- AgSn2Se3S in R-3m: r²SCAN+rVV10 Ag 4d PDOS at EF (states/eV/Ag atom) 0.072, Sn 5s PDOS at EF (states/eV/Sn atom) 0.49, Sn 5p PDOS at EF (states/eV/Sn atom) 0.032, Se 4p PDOS at EF (states/eV/Se atom) 0.44, S 3p PDOS at EF (states/eV/S atom) 0.41
- ZnGa5O8 in F-43m, No. 216: r²SCAN Zn 3d PDOS at EF (states/eV/Zn atom) 0.00, Ga 4s PDOS at EF (states/eV/Ga atom) 0.084, Ga 4p PDOS at EF (states/eV/Ga atom) 0.039, O 2p PDOS at EF (states/eV/O atom) 0.037
- Ti2Nb2Co in I4/mmm: r²SCAN Ti 3d PDOS at EF (states/eV/Ti atom) 0.80, Nb 4d PDOS at EF (states/eV/Nb atom) 0.94, Co 3d PDOS at EF (states/eV/Co atom) 0.26
- FeNiAu2 in P4mm: r²SCAN Fe 3d PDOS at EF (states/eV/Fe atom) 0.53, Ni 3d PDOS at EF (states/eV/Ni atom) 0.45, Au 5d PDOS at EF (states/eV/Au atom) 0.090
- CoPtGe2 in P21/m, No. 11: r²SCAN Co 3d PDOS at EF (states/eV/Co atom) 0.34, Pt 5d PDOS at EF (states/eV/Pt atom) 0.086, Ge 4s PDOS at EF (states/eV/Ge atom) 0.022, Ge 4p PDOS at EF (states/eV/Ge atom) 0.12
- La2Mn2Ge2N in C2/m, No. 12: r²SCAN La 5d PDOS at EF (states/eV/La atom) 0.30, La 4f PDOS at EF (states/eV/La atom) 0.037, Mn 3d PDOS at EF (states/eV/Mn atom) 0.27, Ge 4s PDOS at EF (states/eV/Ge atom) 0.010, Ge 4p PDOS at EF (states/eV/Ge atom) 0.14, N 2p PDOS at EF (states/eV/N atom) 0.047
- Y6Ga2Al in P-62m: r²SCAN Y 4d PDOS at EF (states/eV/Y atom) 0.64, Ga 4s PDOS at EF (states/eV/Ga atom) 0.008, Ga 4p PDOS at EF (states/eV/Ga atom) 0.39, Al 3p PDOS at EF (states/eV/Al atom) 0.19
- Ba5InGe2 in I4/mcm, No. 140: r²SCAN Ba 5d PDOS at EF (states/eV/Ba atom) 0.27, In 5s PDOS at EF (states/eV/In atom) 0.007, In 5p PDOS at EF (states/eV/In atom) 0.95, Ge 4s PDOS at EF (states/eV/Ge atom) 0.006, Ge 4p PDOS at EF (states/eV/Ge atom) 0.36
- La8RuRh5 in I-4, No. 82: r²SCAN La 5d PDOS at EF (states/eV/La atom) 0.51, La 4f PDOS at EF (states/eV/La atom) 0.047, Ru 4d PDOS at EF (states/eV/Ru atom) 0.23, Rh 4d PDOS at EF (states/eV/Rh atom) 0.13
- Mg5AgSn4 in P4/mmm, No. 123: r²SCAN Ag 4d PDOS at EF (states/eV/Ag atom) 0.035, Sn 5s PDOS at EF (states/eV/Sn atom) 0.065, Sn 5p PDOS at EF (states/eV/Sn atom) 0.42
- BaMg2Ag in R3m: r²SCAN Ba 5d PDOS at EF (states/eV/Ba atom) 0.94, Ag 4d PDOS at EF (states/eV/Ag atom) 0.029
- CaCoNiAs2 in I-4m2, No. 119: r²SCAN Ca 3d PDOS at EF (states/eV/Ca atom) 0.20, Co 3d PDOS at EF (states/eV/Co atom) 0.57, Ni 3d PDOS at EF (states/eV/Ni atom) 0.35, As 4s PDOS at EF (states/eV/As atom) 0.034, As 4p PDOS at EF (states/eV/As atom) 0.26
- Ba2In2Bi2As in C2/m, No. 12: r²SCAN+rVV10 Ba 5d PDOS at EF (states/eV/Ba atom) 0.13, In 5s PDOS at EF (states/eV/In atom) 0.071, In 5p PDOS at EF (states/eV/In atom) 0.23, Bi 6s PDOS at EF (states/eV/Bi atom) 0.035, Bi 6p PDOS at EF (states/eV/Bi atom) 0.38, As 4s PDOS at EF (states/eV/As atom) 0.007
- La2CoInGa in P4/mmm, No. 123: r²SCAN La 5d PDOS at EF (states/eV/La atom) 0.50, La 4f PDOS at EF (states/eV/La atom) 0.066, Co 3d PDOS at EF (states/eV/Co atom) 0.31, In 5s PDOS at EF (states/eV/In atom) 0.034, In 5p PDOS at EF (states/eV/In atom) 0.72, Ga 4s PDOS at EF (states/eV/Ga atom) 0.037
- V3NiP4 in Pm, No. 6: r²SCAN V 3d PDOS at EF (states/eV/V atom) 0.60, Ni 3d PDOS at EF (states/eV/Ni atom) 0.41, P 3p PDOS at EF (states/eV/P atom) 0.091
- Sr4CuRh2O9 in C2, No. 5: r²SCAN+U Sr 4d PDOS at EF (states/eV/Sr atom) 0.040, Cu 3d PDOS at EF (states/eV/Cu atom) 0.043, Rh 4d PDOS at EF (states/eV/Rh atom) 1.06, O 2p PDOS at EF (states/eV/O atom) 0.21